{"formula": "h-BN", "sg": "P63/mmc", "case": "C on B's site next to a vacancy of B, at the measured lattice, charge 0, spin 1, about Cs symmetry, nucleus: B with 3 N at 1.40 to 1.46 Å, 1.4 Å from the atom with the most spin", "xc": "DD-PBE0 on HSE06 geometries", "remark": "not fully relaxed", "a_iso(¹¹B) [MHz]": -4.47, "¹¹B anisotropic hyperfine constant b (A∥ = a + 2b) [MHz]": 3.46, "e²qQ/h for ¹¹B [MHz]": 3.54, "atomic spin population (Voronoi partitioning) [electrons]": 0.003}